DFT results

When a substitutional Re impurity at the In site (Re_In) in cubic InAl3As4 (indium aluminum arsenide) (P-43m, no. 215) (an ordered alloy) is calculated with DD-RSH-CAM, the distance from the Re atom to its nearest neighbour, As (charge -1) is 2.55 Å and the displacement of the Re atom from the lattice site (charge -1) is 0.01 Å.
When Re on B's site in cubic BAs (F-43m) is calculated with HSE, the distance from the Re atom to its nearest neighbour, As (charge 0) is 2.28 Å and the displacement of the Re atom from the lattice site (charge 0) is 0.04 Å.